{"formula": "luzonite-type AlGa3As4", "case": "F_i, atomically ordered alloy", "xc": "DD-RSH-CAM", "shortest F–Al bond length, q = +1 [angstrom]": 1.73, "shortest F–Al bond length, q = -1 [angstrom]": 1.81}